DFT results

* R-3m NaInSe2(10-14) on I4/m Ga2Te5(101): r2SCAN+rVV10 work of separation 0.33 J/m², shortest distance across 2.50 Å, interface dipole -0.90 eV
* film of V2C(110) on InGaP2(100) [zincblende (110)]: r2SCAN+rVV10 shortest distance across 2.36 Å, interface dipole -1.24 eV
* Zr3Au/AlN(000-1) interface: r2SCAN with HSE06 band edges (remark: this method failed its lab check) electron barrier 1.13 eV, hole barrier 4.48 eV
* InGa3N4(010) [wurtzite (11-20)] covered by BiO2(100): r2SCAN+rVV10 with HSE06 band edges valence offset (film less substrate) -1.46 eV, conduction offset (film less substrate) -1.34 eV
* FeSi(110) covered by GeSe(001): r2SCAN+rVV10 with HSE06 band edges valence offset (film less substrate) -0.18 eV, conduction offset (film less substrate) -0.30 eV
* ZnSiAs2(110) covered by Si(110): r2SCAN+rVV10 with HSE06 band edges (remark: not checked against measurements) valence offset (film less substrate) 0.01 eV, conduction offset (film less substrate) -0.57 eV
* film of 1T'-MoTe2(001) on YF3(010): r2SCAN+rVV10 (remark: this method failed a lab check: work of separation) work of separation 0.27 J/m²
* film of Fe(100) on NdHg(100): r2SCAN+rVV10 work of separation 2.47 J/m², shortest distance across 2.64 Å, contact potential 0.64 eV
* I4/mmm Ba4Sb2O(001) on P-3m1 Tm2O2S(01-11): r2SCAN+rVV10 with HSE06 band edges (remark: 4f levels left out) valence offset (film less substrate) 2.15 eV, conduction offset (film less substrate) -1.02 eV
* Co2Si/ZnSe(001) interface: r2SCAN with HSE06 band edges (remark: this method failed a lab check: a barrier's change between two contacts on one III–V crystal; this method failed a lab check: a barrier's change between two nitrides or other such compounds on Si or Ge) electron barrier 1.43 eV, hole barrier 0.86 eV
* Ta5Si3/AlN(000-1) interface: DFT-r2SCAN interface energy 2.82 J/m²
* P63/mmc Mg(10-10) on P4/mmm K2PtCl4(100): r2SCAN+rVV10 (remark: this method failed a lab check: work of separation) work of separation 0.25 J/m²
* Rh(001) bonded to lithiophosphate-structured Li3PO4(110): r2SCAN+rVV10 spacing 2.22 Å
* P-4m2 AlInP2(112) [zincblende (110)] on R-3m NaScO2(0001): r2SCAN+rVV10 with HSE06 band edges valence offset (film less substrate) -0.94 eV, conduction offset (film less substrate) -4.54 eV
* film of cubic La2O3(110) on Sb2Se3(100): r2SCAN+rVV10 work of separation 0.60 J/m², shortest distance across 1.99 Å, interface dipole -1.86 eV
* HfO2–TlZr interface: DFT-r2SCAN (remark: a learned potential made the glass) work function of the parted electrode 3.537 eV, unrelaxed work of separation 1.548 J/m²